Relaxed structures from a DFT study of these cases:
- a Ga vacancy with added 3 H near the interface of amorphous Al2O3 on amorphous InGaZnO4
- a Ga vacancy near the interface of amorphous Al2O3 on amorphous InGaZnO4

They can include metastable forms and reference structures, such as a clean host or a free molecule. Learned potentials proposed many of the starting structures, and made any amorphous part.

A periodic cell (Al52Ga19H3In20O158Zn20), relaxed in r2SCAN:
272
Lattice="11 0 0 0 11 0 0 0 25.6374" pbc="T T T"
O 7.585 9.478 0.218
O 0.288 9.913 0.248
Ga 8.301 3.749 0.321
In 2.572 3.939 0.493
Zn 6.943 0.245 0.684
Zn 3.557 0.525 0.671
O 5.707 7.184 0.671
Ga 5.693 5.293 1.094
O 8.957 5.333 1.099
In 3.569 7.497 1.098
O 1.383 7.708 1.136
In 9.415 9.078 1.075
O 5.859 3.212 1.188
In 10.942 6.136 1.168
O 3.838 5.372 1.314
O 3.079 2.192 1.627
O 9.081 2.666 1.622
O 3.347 9.788 1.576
O 0.399 0.964 1.747
Zn 10.988 2.888 1.653
Zn 1.47 9.624 1.862
O 0.922 4.478 2.188
O 5.818 0.277 2.338
O 8.796 10.581 2.485
Ga 5.808 2.101 2.596
O 9.645 7.525 2.558
O 6.376 5.536 2.888
Zn 8.432 5.801 2.967
Ga 10.372 0.285 3.104
O 4.257 7.67 3.119
Ga 2.83 2.009 3.425
Zn 8.841 2.856 3.528
O 0.402 9.71 3.518
In 4.273 9.853 3.48
O 1.061 6.716 3.756
O 7.158 2.049 3.861
O 4.581 2.652 3.902
Zn 4.97 4.662 3.998
Ga 1.336 4.864 3.987
Ga 10.726 7.968 4.009
O 2.889 0.326 4.094
In 7.368 10.894 4.168
O 1.611 2.984 4.346
O 9.308 4.542 4.271
In 5.994 7.292 4.335
Zn 2.873 7.116 4.375
O 6.028 9.352 4.428
O 10.089 1.443 4.505
O 3.192 5.163 4.604
O 7.879 6.875 5.066
Zn 1.623 10.198 5.053
O 2.982 8.847 5.199
Ga 5.654 2.374 5.547
O 8.738 10.032 5.52
O 6.127 4.186 5.563
Zn 0.107 2.909 5.658
O 10.607 8.093 5.81
O 0.818 4.866 5.907
O 6.468 0.808 5.965
In 8.243 4.959 5.99
O 4.996 6.822 6.165
In 2.756 4.009 6.416
In 9.739 0.52 6.517
O 4.083 2.293 6.63
In 8.61 8.22 6.668
O 0.794 10.722 6.728
Zn 0.243 6.489 6.751
O 9.668 2.617 7.027
In 3.85 8.294 7.048
Zn 2.704 0.861 7.24
O 1.451 2.478 7.183
Zn 5.604 5.373 7.378
O 9.366 6.257 7.418
O 4.075 10.35 7.528
O 1.702 7.626 7.626
In 6.235 10.773 7.747
O 7.375 4.402 7.819
O 6.972 8.771 7.909
Ga 0.761 9.239 7.856
O 8.346 0.398 8.133
O 3.958 4.487 8.081
In 8.022 2.528 8.528
Ga 4.336 2.674 8.601
O 10.039 9.015 8.562
O 6.006 1.845 8.678
In 0.169 3.009 8.772
Zn 8.482 5.484 9.049
O 3.259 1.167 9.203
O 4.094 8.237 9.171
O 5.901 6.101 9.267
O 1.801 9.708 9.366
O 10.863 1.078 9.492
Zn 2.192 7.582 9.62
Ga 3.766 10.102 9.576
O 9.388 3.777 9.679
In 6.214 8.106 9.805
O 5.675 10.325 9.948
O 1.603 3.869 9.986
In 9.271 10.899 9.961
Zn 1.555 0.49 10.113
Ga 9.989 7.921 10.096
Ga 4.664 5.255 10.292
O 8.367 7.031 10.262
O 4.478 3.402 10.421
O 0.441 6.886 10.364
Zn 6.04 1.27 10.575
O 8.002 1.482 10.582
O 3.042 6.203 10.765
Ga 2.81 3.018 11.195
O 9.77 9.382 11.269
In 1.015 5.215 11.547
H 3.262 6.632 11.622
O 3.374 9.781 11.588
O 2.08 1.434 11.66
In 9.144 2.756 11.749
O 5.436 5.668 11.99
H 5.534 6.645 12.046
O 5.956 8.284 12.038
Zn 8.188 6.334 12.09
O 5.212 1.178 12.26
O 10.929 3.534 12.309
Zn 5.15 10.216 12.289
O 8.189 4.528 12.423
O 2.71 4.215 12.59
O 10.075 0.934 12.744
H 4.286 7.813 12.745
Ga 0.881 1.29 12.998
Ga 9.941 9.131 13.101
Ga 2.402 9.253 13.095
O 3.478 7.513 13.211
O 8.507 7.827 13.288
O 0.663 8.339 13.293
Zn 4.311 4.799 13.41
O 0.317 5.658 13.529
Ga 5.948 2.005 13.663
O 7.809 2.174 13.709
Ga 6.799 8.414 13.734
O 1.552 10.779 13.828
O 5.885 3.809 14.029
O 6.364 10.178 14.022
Al 0.045 3.993 14.096
Al 7.747 4.044 14.06
O 0.905 2.453 14.367
Al 0.63 7.032 14.509
O 9.591 9.968 14.678
In 9.346 1.088 14.798
O 9.415 3.75 14.878
O 3.198 9.271 14.948
O 7.519 5.609 14.995
O 4.181 5.736 15.237
Al 3.721 7.557 15.2
O 5.796 7.62 15.19
O 5.354 1.433 15.361
O 2.055 6.776 15.446
Al 2.013 10.458 15.533
O 10.304 7.267 15.63
Al 6.237 10.918 15.623
O 3.117 3.426 15.772
Al 5.869 5.722 15.776
O 0.716 4.308 15.964
Al 2.488 5.086 15.985
Al 8.729 6.507 15.995
Al 1.45 2.539 16.063
O 7.854 0.349 16.211
Al 9.92 8.988 16.156
O 2.287 1.004 16.271
O 8.247 8.235 16.348
O 0.6 9.658 16.325
Al 4.642 2.775 16.364
O 10.557 1.891 16.532
Al 9.79 3.566 16.686
O 5.77 4.134 16.73
O 5.589 9.745 16.757
Al 6.576 8.22 16.905
O 8.949 5.172 17.173
O 3.947 7.692 17.218
O 8.074 2.841 17.27
O 6.651 6.396 17.357
Al 7.282 4.378 17.612
O 2.823 10.201 17.694
Al 7.908 1.171 17.772
O 2.509 5.275 17.76
Al 4.259 9.314 17.824
O 4.338 1.98 17.9
O 1.586 2.62 18.015
Al 1.09 9.621 18.028
Al 2.689 1.079 18.106
Al 2.774 6.906 18.314
O 10.203 9.122 18.425
O 10.357 3.549 18.481
O 1.411 7.98 18.536
O 6.499 0.539 18.633
Al 10.913 1.804 18.581
Al 1.187 4.338 18.609
O 9.341 0.829 18.743
O 6.766 8.514 18.691
O 0.91 0.225 18.79
O 0.147 5.78 18.865
Al 7.227 6.804 19.139
Al 9.485 5.081 19.196
Al 10.729 7.47 19.232
O 7.493 4.782 19.324
O 8.972 6.873 19.309
Al 5.148 1.544 19.451
O 4.582 9.352 19.622
Al 9.505 10.301 19.605
Al 6.406 9.982 19.779
O 3.373 0.927 19.86
O 3.49 6.745 19.919
O 1.906 4.262 20.312
O 0.476 1.933 20.403
O 6.02 2.826 20.442
O 5.976 6.412 20.351
O 8.026 10.17 20.486
Al 0.998 0.217 20.682
Al 4.865 7.782 20.743
Al 6.178 4.646 20.789
O 2.108 9.784 20.832
O 5.591 0.375 20.864
O 9.789 4.737 20.925
Al 3.79 10.515 20.921
Al 2.97 5.491 21.046
O 0.136 7.514 20.965
O 10.482 10.352 21.033
Al 1.31 3.018 21.45
O 6.218 8.801 21.453
O 4.395 4.588 21.629
Al 6.615 1.678 21.816
Al 0.064 5.819 21.791
Al 1.687 8.198 21.761
O 3.626 8.225 22.009
O 1.831 6.291 22.133
Al 7.613 9.632 22.122
O 8.287 2.352 22.245
O 7.212 4.868 22.302
Al 8.901 4.211 22.384
O 1.009 0.487 22.5
O 2.703 2.472 22.483
O 0.436 3.977 22.622
O 3.884 10.947 22.742
Al 10.628 10.252 22.842
Al 4.155 3.383 22.914
O 6.997 0.11 22.996
O 9.08 9.088 22.973
O 5.627 2.419 23.121
O 9.8 5.968 23.07
Al 2.477 0.864 23.29
O 0.786 8.873 23.267
O 5.039 6.431 23.614
Al 4.15 7.897 23.644
Al 6.594 5.755 23.72
Al 5.361 10.825 23.735
Al 9.283 7.478 23.764
Al 8.723 1.734 23.87
O 10.018 0.537 24.169
O 9.325 3.557 24.204
O 7.589 7.168 24.2
Al 0.115 3.93 24.325
O 5.364 9.12 24.25
O 4.064 3.475 24.683
O 2.83 8.032 24.771
O 2.153 0.534 24.95
Al 5.723 2.648 25.025
Al 1.05 8.399 25.015
O 6.695 4.599 25.104
O 5.205 0.811 25.218
O 7.517 1.955 25.177
O 0.998 5.149 25.213
O 10.271 7.672 25.229
Al 6.56 8.219 25.212
O 0.589 2.575 25.35
Al 0.451 0.74 25.509

A periodic cell (Al52Ga19H3In20O158Zn20), relaxed in r2SCAN:
272
Lattice="11 0 0 0 11 0 0 0 25.6374" pbc="T T T"
O 7.585 9.485 0.219
Ga 8.29 3.749 0.326
O 0.288 9.917 0.253
In 2.568 3.943 0.486
Zn 6.934 0.251 0.666
Zn 3.554 0.523 0.652
O 5.697 7.199 0.672
Ga 5.692 5.306 1.079
O 8.951 5.328 1.108
In 10.929 6.141 1.15
In 3.559 7.5 1.105
O 1.377 7.712 1.135
In 9.415 9.09 1.073
O 5.867 3.213 1.184
O 3.837 5.375 1.311
O 3.08 2.19 1.609
O 9.066 2.656 1.625
O 3.35 9.792 1.562
Zn 10.972 2.887 1.651
O 0.402 0.967 1.754
Zn 1.475 9.629 1.869
O 0.908 4.481 2.176
O 5.82 0.276 2.324
O 9.66 7.53 2.541
O 8.817 10.573 2.507
Ga 5.813 2.095 2.584
O 6.374 5.551 2.867
Zn 8.434 5.81 2.98
Ga 10.395 0.276 3.123
O 4.238 7.698 3.131
Ga 2.839 1.99 3.402
Zn 8.837 2.842 3.528
O 0.439 9.716 3.543
In 4.297 9.875 3.455
O 1.087 6.737 3.753
O 7.151 2.038 3.873
O 4.583 2.643 3.886
Zn 4.97 4.659 3.96
Ga 1.351 4.885 3.953
Ga 10.742 7.978 3.987
O 2.885 0.308 4.079
In 7.397 10.891 4.195
O 1.655 2.999 4.335
O 9.305 4.523 4.276
In 5.991 7.298 4.316
Zn 2.878 7.145 4.42
O 6.043 9.358 4.411
O 10.103 1.434 4.521
O 3.203 5.19 4.564
O 7.889 6.873 5.011
Zn 1.649 10.214 5.121
O 3.006 8.856 5.282
Ga 5.705 2.375 5.515
O 6.136 4.197 5.507
O 8.782 10.038 5.521
Zn 0.073 2.909 5.606
O 10.593 8.055 5.783
O 0.805 4.846 5.868
O 6.468 0.79 5.981
In 8.197 4.956 5.97
O 5.062 6.885 6.191
In 2.756 3.937 6.294
In 9.813 0.471 6.577
O 4.147 2.323 6.623
In 8.614 8.217 6.627
Zn 0.166 6.449 6.673
O 0.811 10.609 6.812
O 9.68 2.589 7.035
O 1.425 2.441 7.112
In 3.894 8.334 7.096
Zn 2.741 0.931 7.393
Zn 5.615 5.462 7.424
O 9.309 6.252 7.409
O 1.728 7.463 7.675
O 4.034 10.42 7.706
O 7.336 4.36 7.786
In 6.227 10.809 7.8
O 3.882 4.634 7.934
O 7.033 8.816 7.895
Ga 0.892 9.151 8.02
O 8.393 0.374 8.174
In 8.049 2.512 8.531
Ga 4.464 2.888 8.509
O 6.025 1.866 8.673
In 0.164 3.041 8.717
O 10.152 8.99 8.659
Zn 8.389 5.498 9.062
Zn 1.954 6.108 9.108
O 4.339 8.163 9.148
O 3.134 1.774 9.259
O 6.134 6.091 9.338
O 1.93 9.848 9.381
O 10.902 1.155 9.553
O 9.38 3.793 9.664
Ga 3.796 9.838 9.742
O 1.577 4.204 9.798
In 6.44 8.156 9.825
H 3.697 7.226 10.012
O 5.675 10.357 9.966
In 9.346 10.911 10.009
Zn 1.648 0.571 10.108
Ga 10.077 7.898 10.177
O 8.424 7.063 10.309
O 4.684 3.564 10.353
O 0.434 6.728 10.361
Ga 4.921 5.367 10.499
O 3.338 6.386 10.49
Zn 6.041 1.301 10.573
O 8.021 1.473 10.603
Ga 2.897 3.079 10.855
O 9.817 9.377 11.332
O 2.038 1.64 11.607
O 3.423 9.804 11.634
In 9.162 2.789 11.731
In 1.032 5.255 11.702
O 6.109 8.402 11.998
Zn 8.021 6.331 12.102
O 5.575 5.899 12.188
H 5.509 6.895 12.183
O 5.22 1.183 12.26
O 2.857 4.333 12.278
Zn 5.214 10.216 12.32
O 10.905 3.631 12.352
O 8.155 4.512 12.422
H 3.487 7.054 12.468
O 10.106 1.025 12.77
Ga 0.925 1.356 12.989
Ga 2.403 9.232 13.088
Ga 9.915 9.07 13.161
O 3.277 7.503 13.296
Zn 4.296 4.772 13.418
O 8.499 7.771 13.355
O 0.639 8.339 13.357
Ga 5.943 1.992 13.675
O 0.501 5.645 13.695
O 7.798 2.176 13.761
Ga 6.806 8.431 13.765
O 1.591 10.813 13.776
O 5.86 3.803 14.003
Al 7.736 4.037 14.067
O 6.38 10.192 14.063
Al 0.037 4.006 14.158
O 0.98 2.52 14.364
Al 0.685 7.082 14.621
O 9.574 9.968 14.707
In 9.335 1.079 14.803
O 9.413 3.782 14.895
O 7.498 5.595 15.011
O 3.193 9.273 14.95
O 4.153 5.733 15.218
Al 3.713 7.56 15.214
O 5.771 7.619 15.193
O 5.345 1.438 15.377
Al 2.007 10.475 15.493
O 2.057 6.821 15.639
O 10.3 7.282 15.676
Al 6.239 10.932 15.657
O 3.108 3.438 15.788
Al 5.847 5.728 15.773
Al 2.478 5.093 16.041
Al 8.718 6.513 15.991
Al 1.445 2.537 16.086
O 0.698 4.295 16.062
O 7.856 0.354 16.238
Al 9.901 9.003 16.213
O 2.286 1 16.271
O 8.218 8.233 16.345
O 0.611 9.668 16.304
Al 4.632 2.778 16.375
O 10.555 1.893 16.515
Al 9.794 3.576 16.702
O 5.757 4.137 16.723
O 5.585 9.751 16.772
Al 6.551 8.214 16.915
O 8.944 5.183 17.183
O 3.984 7.693 17.25
O 8.068 2.855 17.278
O 6.634 6.39 17.364
Al 7.272 4.396 17.606
O 2.833 10.21 17.72
Al 7.904 1.189 17.788
O 2.54 5.255 17.812
Al 4.264 9.32 17.845
O 4.331 1.984 17.91
O 1.582 2.604 18.031
Al 1.106 9.628 18.005
Al 2.69 1.075 18.114
Al 2.771 6.912 18.311
O 10.18 9.126 18.37
O 10.349 3.541 18.496
O 1.403 7.989 18.531
O 6.494 0.549 18.642
Al 10.911 1.802 18.598
Al 1.177 4.334 18.607
O 9.338 0.836 18.749
O 6.758 8.515 18.699
O 0.896 0.214 18.791
O 0.14 5.781 18.848
Al 7.221 6.807 19.144
Al 9.477 5.088 19.19
Al 10.727 7.47 19.216
O 7.483 4.792 19.324
O 8.968 6.883 19.31
Al 5.143 1.55 19.46
O 4.584 9.361 19.64
Al 9.504 10.297 19.59
Al 6.404 9.986 19.785
O 3.368 0.933 19.872
O 3.475 6.762 19.93
O 1.883 4.265 20.32
O 0.47 1.924 20.41
O 6.018 2.833 20.445
O 5.968 6.418 20.358
O 8.028 10.169 20.481
Al 0.995 0.208 20.68
Al 6.173 4.653 20.789
Al 4.86 7.787 20.751
O 2.11 9.783 20.836
O 5.593 0.383 20.873
O 9.783 4.749 20.919
Al 3.787 10.519 20.926
Al 2.958 5.494 21.041
O 0.138 7.515 20.951
O 10.482 10.334 21.02
Al 1.296 3.016 21.453
O 6.217 8.806 21.462
O 4.385 4.592 21.625
Al 6.615 1.688 21.816
Al 0.057 5.825 21.783
Al 1.688 8.195 21.758
O 3.623 8.228 22.019
O 1.822 6.289 22.137
Al 7.615 9.638 22.12
O 8.288 2.358 22.244
O 7.211 4.872 22.301
Al 8.905 4.216 22.382
O 1.001 0.482 22.496
O 2.691 2.477 22.488
O 0.408 3.966 22.622
O 3.878 10.953 22.743
Al 10.625 10.248 22.836
Al 4.147 3.387 22.91
O 7.002 0.117 22.997
O 9.079 9.091 22.972
O 5.623 2.426 23.118
O 9.796 5.973 23.067
Al 2.467 0.866 23.286
O 0.782 8.87 23.265
O 5.038 6.436 23.618
Al 6.594 5.761 23.716
Al 4.148 7.9 23.65
Al 5.36 10.829 23.727
Al 9.28 7.482 23.762
Al 8.72 1.736 23.868
O 10.014 0.538 24.17
O 9.315 3.561 24.212
O 7.587 7.173 24.203
O 5.363 9.127 24.25
Al 0.104 3.929 24.326
O 4.061 3.481 24.68
O 2.828 8.036 24.775
O 2.143 0.537 24.945
Al 5.718 2.653 25.019
Al 1.049 8.404 25.014
O 6.69 4.608 25.102
O 5.201 0.817 25.209
O 7.511 1.957 25.173
O 0.993 5.149 25.204
O 10.267 7.677 25.226
Al 6.557 8.227 25.212
O 0.579 2.577 25.355
Al 0.446 0.742 25.511

A periodic cell (Al52Ga19H3In20O158Zn20, charge +1, net moment 1 μB), relaxed in r2SCAN:
272
Lattice="11 0 0 0 11 0 0 0 25.6374" pbc="T T T"
O 7.584 9.477 0.226
Ga 8.304 3.744 0.317
O 0.287 9.913 0.254
In 2.577 3.939 0.496
Zn 6.947 0.246 0.692
Zn 3.555 0.525 0.672
O 5.71 7.181 0.682
Ga 5.696 5.289 1.096
O 8.962 5.328 1.093
In 3.571 7.494 1.104
O 1.385 7.708 1.145
In 9.414 9.078 1.077
O 5.863 3.215 1.194
In 10.944 6.135 1.165
O 3.842 5.368 1.333
O 3.086 2.192 1.635
O 9.081 2.665 1.627
O 3.348 9.793 1.589
Zn 10.989 2.891 1.652
O 0.404 0.966 1.752
Zn 1.468 9.624 1.867
O 0.921 4.481 2.196
O 5.833 0.285 2.361
O 8.791 10.587 2.488
Ga 5.804 2.112 2.604
O 9.637 7.526 2.565
O 6.376 5.534 2.901
Zn 8.433 5.799 2.952
Ga 10.368 0.29 3.1
O 4.253 7.671 3.13
Ga 2.825 2.013 3.429
Zn 8.836 2.859 3.526
O 0.397 9.714 3.524
In 4.27 9.857 3.49
O 1.049 6.72 3.776
O 7.144 2.078 3.89
O 4.576 2.67 3.911
Zn 4.951 4.674 3.991
Ga 1.33 4.869 3.993
Ga 10.715 7.975 4.016
O 2.898 0.338 4.117
In 7.356 10.9 4.163
O 9.31 4.548 4.265
In 5.993 7.295 4.336
O 1.613 2.992 4.356
Zn 2.86 7.127 4.375
O 6.022 9.353 4.444
O 10.087 1.448 4.506
O 3.184 5.174 4.625
O 7.871 6.881 5.086
Zn 1.619 10.206 5.051
O 2.974 8.853 5.21
Ga 5.652 2.379 5.543
O 8.726 10.036 5.517
O 6.108 4.207 5.589
Zn 0.108 2.908 5.655
O 10.599 8.102 5.823
O 0.81 4.866 5.922
O 6.445 0.805 5.965
In 8.266 4.97 5.986
O 4.995 6.828 6.179
In 2.751 4.022 6.431
In 9.731 0.526 6.504
O 4.082 2.312 6.647
In 8.597 8.23 6.669
O 0.79 10.732 6.73
Zn 0.239 6.494 6.751
O 9.663 2.626 7.026
In 3.838 8.295 7.054
Zn 2.69 0.863 7.243
O 1.451 2.483 7.188
Zn 5.618 5.368 7.348
O 9.363 6.26 7.428
O 1.696 7.629 7.631
O 4.062 10.348 7.55
In 6.226 10.77 7.745
O 7.377 4.407 7.812
Ga 0.748 9.241 7.844
O 6.965 8.773 7.922
O 8.338 0.404 8.121
O 3.968 4.504 8.113
In 8.017 2.524 8.53
Ga 4.335 2.659 8.6
O 10.024 9.029 8.557
O 6.005 1.84 8.686
In 0.152 3.01 8.761
Zn 8.475 5.487 9.05
O 3.24 1.168 9.211
O 5.893 6.102 9.238
O 4.075 8.227 9.188
O 1.785 9.703 9.367
O 10.848 1.091 9.505
Zn 2.174 7.6 9.628
Ga 3.755 10.106 9.589
O 9.373 3.783 9.677
In 6.21 8.108 9.816
In 9.262 10.892 9.941
O 1.586 3.877 9.979
O 5.665 10.32 9.953
Zn 1.531 0.478 10.118
Ga 9.969 7.935 10.087
Ga 4.605 5.241 10.201
O 0.421 6.898 10.341
O 8.355 7.032 10.261
O 4.458 3.389 10.416
Zn 6.042 1.26 10.58
O 8.002 1.475 10.583
O 2.998 6.187 10.764
Ga 2.789 2.998 11.156
O 9.764 9.391 11.268
In 0.969 5.231 11.517
H 3.25 6.62 11.614
O 3.37 9.786 11.59
O 2.059 1.433 11.66
In 9.139 2.744 11.757
O 5.391 5.639 11.919
H 5.516 6.611 12.006
O 5.952 8.259 12.036
Zn 8.203 6.336 12.093
O 5.206 1.178 12.259
O 10.913 3.564 12.298
Zn 5.144 10.214 12.302
O 8.184 4.53 12.413
O 2.729 4.223 12.561
H 4.289 7.805 12.732
O 10.087 0.96 12.774
Ga 0.895 1.275 13.028
Ga 9.942 9.124 13.098
Ga 2.405 9.249 13.101
O 3.48 7.5 13.196
O 8.508 7.827 13.282
O 0.667 8.341 13.285
Zn 4.336 4.809 13.387
O 0.355 5.667 13.518
Ga 5.947 2.007 13.659
O 7.808 2.179 13.707
Ga 6.798 8.408 13.733
O 1.562 10.774 13.849
O 5.888 3.816 14.009
O 6.359 10.174 14.014
Al 0.053 4.011 14.093
Al 7.753 4.049 14.056
O 0.994 2.514 14.327
Al 0.644 7.04 14.508
O 9.59 9.964 14.671
In 9.327 1.078 14.806
O 9.426 3.763 14.861
O 3.212 9.264 14.937
O 7.52 5.611 14.989
O 4.19 5.732 15.218
Al 3.734 7.554 15.197
O 5.8 7.62 15.188
O 5.356 1.437 15.355
O 2.066 6.78 15.449
O 10.308 7.263 15.617
Al 2.035 10.448 15.558
Al 6.23 10.916 15.619
O 3.126 3.435 15.778
Al 5.874 5.725 15.78
O 0.715 4.315 15.965
Al 2.493 5.091 15.988
Al 8.732 6.505 15.992
Al 1.462 2.546 16.055
Al 9.924 8.984 16.145
O 7.847 0.342 16.209
O 2.296 1.01 16.264
O 8.254 8.233 16.345
O 0.603 9.65 16.323
Al 4.647 2.776 16.368
O 10.573 1.897 16.485
Al 9.806 3.571 16.673
O 5.781 4.132 16.722
O 5.591 9.743 16.756
Al 6.585 8.223 16.908
O 8.957 5.17 17.167
O 3.955 7.686 17.216
O 8.088 2.835 17.253
O 6.659 6.397 17.355
Al 7.294 4.37 17.607
O 2.821 10.192 17.664
Al 7.912 1.17 17.77
O 2.51 5.276 17.762
Al 4.261 9.309 17.823
O 4.343 1.978 17.899
O 1.588 2.617 18.01
Al 1.087 9.614 18.028
Al 2.693 1.077 18.101
Al 2.781 6.905 18.315
O 10.208 9.117 18.43
O 10.363 3.543 18.472
O 1.413 7.974 18.538
O 6.505 0.54 18.634
Al 10.925 1.802 18.59
Al 1.196 4.332 18.612
O 9.355 0.825 18.726
O 6.777 8.514 18.692
O 0.922 0.222 18.787
O 0.151 5.771 18.884
Al 7.232 6.801 19.138
Al 9.484 5.069 19.205
Al 10.73 7.467 19.227
O 7.502 4.775 19.319
O 8.979 6.865 19.314
Al 5.152 1.542 19.45
O 4.585 9.35 19.619
Al 9.508 10.301 19.604
Al 6.412 9.981 19.781
O 3.376 0.92 19.853
O 3.497 6.743 19.919
O 1.914 4.255 20.311
O 5.981 6.408 20.349
O 0.482 1.929 20.404
O 6.02 2.824 20.444
O 8.031 10.178 20.489
Al 1.007 0.211 20.682
Al 4.871 7.779 20.744
Al 6.178 4.643 20.791
O 2.118 9.78 20.833
O 5.592 0.372 20.864
O 9.789 4.722 20.932
Al 3.8 10.516 20.922
Al 2.978 5.486 21.04
O 0.144 7.504 20.967
O 10.492 10.34 21.028
O 6.223 8.801 21.449
Al 1.321 3.011 21.453
O 4.397 4.587 21.634
Al 6.613 1.674 21.818
Al 0.064 5.795 21.804
Al 1.702 8.204 21.769
O 3.632 8.217 22.014
O 1.83 6.293 22.119
Al 7.617 9.631 22.124
O 8.285 2.346 22.245
O 7.209 4.865 22.304
Al 8.89 4.197 22.386
O 1.014 0.484 22.498
O 2.71 2.465 22.484
O 0.458 3.985 22.624
O 3.889 10.942 22.745
Al 10.632 10.249 22.842
Al 4.158 3.381 22.919
O 7.001 0.108 23
O 9.085 9.084 22.971
O 5.628 2.413 23.126
O 9.801 5.965 23.073
Al 2.481 0.858 23.292
O 0.791 8.87 23.268
O 5.039 6.428 23.626
Al 6.596 5.754 23.724
Al 4.154 7.895 23.651
Al 5.365 10.823 23.744
Al 9.284 7.475 23.768
Al 8.721 1.724 23.869
O 10.021 0.532 24.169
O 9.33 3.55 24.199
O 7.59 7.166 24.206
Al 0.119 3.928 24.326
O 5.367 9.117 24.257
O 4.068 3.474 24.688
O 2.832 8.03 24.777
O 2.153 0.531 24.952
Al 5.725 2.646 25.029
Al 1.052 8.399 25.02
O 6.698 4.596 25.107
O 5.21 0.809 25.23
O 7.521 1.954 25.181
O 1.002 5.146 25.215
O 10.274 7.671 25.233
Al 6.562 8.216 25.219
O 0.589 2.574 25.353
Al 0.452 0.74 25.51
